Calculated properties

Q: What does DFT (LDA) give for orthorhombic Nb in Fddd, #70 (+1.5% biaxial strain in the (010) plane) (remark: doubtful)?
A: The elastic strain energy is 3.969 meV per atom.

Q: What does DFT (LDA) give for CdZn3SeTe3 in Amm2 (+0.5% biaxial strain in the (010) plane)?
A: The elastic strain energy is 0.415 meV per atom and the average in-plane normal stress (+ tensile, − compressive) is 0.490 GPa.

Task: estimate the r2SCAN+rVV10 result for rhombohedral HfLi₂Cl₆ in R3̄, #148 (-1% uniaxial strain along [11-20]).
Answer: elastic strain energy 0.335 meV per atom and tension-positive uniaxial stress -0.491 GPa

Q: What does DFT-PBEsol give for anatase-type TaNO (-4.5% biaxial strain in the (001) plane, other dimensions held)?
A: The elastic strain energy is 113.8 meV per atom and the average in-plane normal stress (+ tensile, − compressive) is -33.32 GPa.

Task: estimate the hybrid DFT (HSE06) result for tetragonal Sn₄CuNi in P4/mmm, #123 (+3.6% shear strain between [110] and [001]) (remark: doubtful).
Answer: elastic strain energy 1.950 meV per atom

Q: What does DFT (r2SCAN) give for trigonal AlIn₂AsSb₂ in P3m1, #156 (+2% biaxial strain in the (0001) plane, other dimensions held)?
A: The elastic strain energy is 8.987 meV per atom and the average in-plane normal stress (+ tensile, − compressive) is 2.221 GPa.

Task: estimate the r2SCAN+D3(BJ) result for trigonal AcF₂I in P3̄m1, #164 (-1.6% uniaxial strain along [1-100]).
Answer: elastic strain energy 1.754 meV per atom and tension-positive uniaxial stress -1.474 GPa

Task: estimate the DFT-PBEsol result for CaMgSe2 in P4/mmm (-1% biaxial strain in the (100) plane).
Answer: elastic strain energy 2.083 meV per atom and average in-plane normal stress (+ tensile, − compressive) -1.228 GPa

Task: estimate the SevenNet-l3i5 (machine-learned potential) result for V4GaGe in P4/mmm (+2% biaxial strain in the (001) plane, other dimensions held).
Answer: elastic strain energy 11.02 meV per atom and average in-plane normal stress (+ tensile, − compressive) 6.052 GPa

Task: estimate the rVV10 result for rhombohedral Sb₄Se₃ in R3̄m, #166 (+1% uniaxial strain along [1-100]).
Answer: elastic strain energy 0.503 meV per atom and tension-positive uniaxial stress 0.536 GPa

Task: estimate the SOGGA result for Sn4SiGe3 in Cm (+1% uniaxial strain along [001]).
Answer: elastic strain energy 0.553 meV per atom and tension-positive uniaxial stress 0.769 GPa

Task: estimate the DFT (r2SCAN) result for rhombohedral TaLi₇O₆ in R3, #146 (+2.4% biaxial strain in the (0001) plane).
Answer: elastic strain energy 5.849 meV per atom and average in-plane normal stress (+ tensile, − compressive) 4.100 GPa

Q: What does DFT (r2SCAN) give for rhombohedral ordered Ga₀.₅Al₀.₅P₀.₅As₀.₅ in R3m, #160 (-1% uniaxial strain along [0001])?
A: The elastic strain energy is 1.067 meV per atom and the tension-positive uniaxial stress is -1.556 GPa.

Task: estimate the SevenNet-0 (machine-learned potential) result for cubic Ir₃RuSr₈ in Pm3̄m, #221 (-1% uniaxial strain along [111]).
Answer: elastic strain energy 0.170 meV per atom and tension-positive uniaxial stress -0.169 GPa

Q: What does DFT (LDA) give for orthorhombic CaK₂H₃F in Immm, #71 (-1% biaxial strain in the (001) plane)?
A: The elastic strain energy is 0.893 meV per atom and the average in-plane normal stress (+ tensile, − compressive) is -0.844 GPa.

Task: estimate the Stillinger-Weber (force field) result for Hg3Zn2Te5 in I-4m2 (-2.4% uniaxial strain along [001]).
Answer: elastic strain energy 2.045 meV per atom and tension-positive uniaxial stress -0.855 GPa

Q: What does r2SCAN+SOC give for rhombohedral AgCNS in R3m, #160 (+1.5% uniaxial strain along [1-100], other dimensions held)?
A: The elastic strain energy is 0.414 meV per atom and the tension-positive uniaxial stress is 0.388 GPa.

Q: What does PET-OMat-S (machine-learned potential) give for triclinic FeN₄ in P1̄, #2 (-3% biaxial strain in the (001) plane, other dimensions held)?
A: The elastic strain energy is 33.02 meV per atom and the average in-plane normal stress (+ tensile, − compressive) is -25.72 GPa.

Task: estimate the DFT-PBEsol result for monoclinic ordered In₀.₂₅Al₀.₇₅Sb₀.₅As₀.₅ in Cm, #8 (-1.6% biaxial strain in the (010) plane).
Answer: elastic strain energy 4.767 meV per atom and average in-plane normal stress (+ tensile, − compressive) -1.804 GPa

Task: estimate the SevenNet-0 (machine-learned potential) result for fergusonite NbLaO₄ in C2/c, #15 (+1.6% uniaxial strain along [001], other dimensions held) (remark: doubtful).
Answer: elastic strain energy 2.012 meV per atom and tension-positive uniaxial stress 2.739 GPa

Q: What does PET-MAD-S 1.6 (machine-learned potential) give for Cu3PS4 in Pmn21 (-1.6% biaxial strain in the (001) plane)?
A: The elastic strain energy is 4.881 meV per atom and the average in-plane normal stress (+ tensile, − compressive) is -2.838 GPa.

Task: estimate the DFT (r2SCAN) result for cubic TiZnF₆ in Fm3̄m, #225 (-3% biaxial strain in the (001) plane).
Answer: elastic strain energy 21.64 meV per atom and average in-plane normal stress (+ tensile, − compressive) -8.665 GPa

Q: What does rev-vdW-DF2 give for monoclinic Se₂S in C2, #5 (+1.2% biaxial strain in the (010) plane)?
A: The elastic strain energy is 1.324 meV per atom and the average in-plane normal stress (+ tensile, − compressive) is 0.732 GPa.

Task: estimate the PET-OMat-S (machine-learned potential) result for hexagonal PdBaO₃ in P6₃mc, #186 (+2.4% uniaxial strain along [11-20], other dimensions held).
Answer: elastic strain energy 2.856 meV per atom and tension-positive uniaxial stress 2.292 GPa